Simulation summary

| Compound | Space group | Case | Method | Result |
|---|---|---|---|---|
| Ca2MoAgO6 | C2/m | - | r2SCAN meta-GGA | N(E) within ~0.2 eV of EF 0.351 states/eV per atom |
| Mg2Sc6O | Fm-3m | biaxially strained by -1.5% in the (110) plane | revTPSS | N(E) within ~0.2 eV of EF 1.037 states/eV per atom |
| Nb6AlPb | Pm-3 | - | DFT-LDA | N(E) within ~0.2 eV of EF 1.433 states/eV per atom |
| Ti2Ag2CoCuAl2 | P-4m2 | lattice fixed to that of Ti2Rh2CoCuAl2 | r2SCAN meta-GGA | N(E) within ~0.2 eV of EF 0.527 states/eV per atom |
| CoRu2Pd | P4/mmm | - | GGA-PBEsol | N(E) within ~0.2 eV of EF 1.358 states/eV per atom; average Fermi velocity 3.349 10⁵ m/s; electron spin polarization in an energy window around EF -1.40 %; G_VRH 141.7 GPa; VRH-averaged elastic modulus E 364.3 GPa; elastic stiffness constant C11 479.6 GPa |
| AgCu2Al4 | R-3m | at a pressure of 8 GPa | OFR2 | N(E) within ~0.2 eV of EF 0.267 states/eV per atom |
| MgSn4Se5 | R-3m | - | GGA-PBEsol | N(E) within ~0.2 eV of EF 0.038 states/eV per atom |
| HfBi | P213 | - | vdW-DF-cx | N(E) within ~0.2 eV of EF 0.455 states/eV per atom |